Calculated properties

* pristine monoclinic HfO2(001), N atom (bonded to 2 C and Si, and to Hf of the surface) of intact adsorbed SiMe2(NMe2)2, at a coverage of 0.95/nm²: r2SCAN on r2SCAN+rVV10 geometries (remark: the surface is metastable, as it has a lower form; a bond of the surface opens) Q_Bader of N (ground state) -1.49 e, QTAIM charge of N in the presence of the core hole, including the hole's charge -1.32 e, adsorbate Bader electron gain in the core-hole state (overstates charge transfer) 0.16
* wurtzite AlN in P63mc, no. 186, hafnium-vacancy pair (Hf_{Al}–V_{Al}), q = -2: DFT (r2SCAN) Bader partial charge q on one nitrogen atom lying 3.4 Å from the defect center -2.28 e, mean Bader charge on 2 Al atoms at 4.0 Å from the defect centre 2.40 e, Bader partial charge q on one nitrogen atom lying 4.2 Å from the defect center -2.40 e, mean Bader charge on 2 Al atoms at 4.2 Å from the defect centre 2.39 e